DFT results

## tetragonal Zr4NiCu (101) (P4/mcc), thickness t = 8.0 Å
HSE06 results
calculated band gap: 0.00 eV

## rhombohedral Sr3Ca5 (R-3m)
r2SCAN+SOC results
volume: 47.8 Å³ per atom